Calculated properties

orthorhombic La2Ta3O8S2 (space group #58), temperature: 600 K by r2SCAN -> frequency below which heat is carried (50%) 47 cm-1, frequency below which heat is carried (90%) 241 cm-1
tetragonal BiAl2Se4 (space group #126), temperature: 600 K by r²SCAN+rVV10 -> frequency below which heat is carried (50%) 28 cm-1, frequency below which heat is carried (90%) 149 cm-1
β-ReCl4 (space group P2/c), at 300 K by r²SCAN+rVV10 -> frequency below which heat is carried (50%) 32 cm-1, frequency below which heat is carried (90%) 61 cm-1
monoclinic NaSr2IO6 (space group #14), temperature: 300 K by r2SCAN -> frequency below which heat is carried (50%) 49 cm-1, frequency below which heat is carried (90%) 128 cm-1
orthorhombic Mg2GaTaN4 (space group #31), temperature: 600 K by r2SCAN -> frequency below which heat is carried (50%) 70 cm-1, frequency below which heat is carried (90%) 181 cm-1
orthorhombic CaGa2S4 (space group #70), temperature: 600 K by r2SCAN -> frequency below which heat is carried (50%) 40 cm-1, frequency below which heat is carried (90%) 91 cm-1
Ti2Ni2InSb (space group I-42d), at 600 K by r2SCAN -> frequency below which heat is carried (50%) 69 cm-1, frequency below which heat is carried (90%) 112 cm-1
Na2O (space group Fm-3m), at 300 K by r2SCAN -> frequency below which heat is carried (50%) 121 cm-1, frequency below which heat is carried (90%) 229 cm-1
tetragonal CaLa2Te4 (space group #122), temperature: 600 K by r²SCAN+rVV10 -> frequency below which heat is carried (50%) 38 cm-1, frequency below which heat is carried (90%) 108 cm-1
orthorhombic BaYCuSe3 (space group #63), temperature: 600 K by r²SCAN+rVV10 -> frequency below which heat is carried (50%) 44 cm-1, frequency below which heat is carried (90%) 128 cm-1
CuAlSeS (space group I212121), at 600 K by r2SCAN -> frequency below which heat is carried (50%) 34 cm-1, frequency below which heat is carried (90%) 69 cm-1
trigonal Ag2GeTeO6 (space group #163), temperature: 600 K by r2SCAN -> frequency below which heat is carried (50%) 187 cm-1, frequency below which heat is carried (90%) 358 cm-1
hexagonal CsLuS2 (space group #194), temperature: 600 K by r²SCAN+rVV10 -> frequency below which heat is carried (50%) 51 cm-1, frequency below which heat is carried (90%) 108 cm-1
CuMg2O3 (space group C2/m), at 600 K by r2SCAN -> frequency below which heat is carried (50%) 95 cm-1, frequency below which heat is carried (90%) 372 cm-1
rhombohedral CsGdS2 (space group #166), temperature: 300 K by r²SCAN+rVV10 -> frequency below which heat is carried (50%) 49 cm-1, frequency below which heat is carried (90%) 106 cm-1
cubic Ti4C3N (space group #221), temperature: 300 K by r2SCAN -> frequency below which heat is carried (50%) 155 cm-1, frequency below which heat is carried (90%) 349 cm-1